First-principles data

| compound | symmetry | case | theory | result |
|---|---|---|---|---|
| ordered CdS0.5Se0.5 | R-3m | - | PET-OMat-S (machine-learned potential) | volume 22.3 Å³/atom |
| ordered KTa0.5Nb0.5O3 | Fm-3m | - | PBE | lattice constant a 8.054 Å |
| ZrBr | R-3m | sheet, 2 layers | PBE+D3(BJ) | cleavage energy 0.35 J/m2 |
| Ge3Si5C5Sn3 | Pm | B substituting for C (site 5 of 5), 20% B | LAK | density of states within about 0.4 eV of the Fermi level 0.074 states/eV per atom |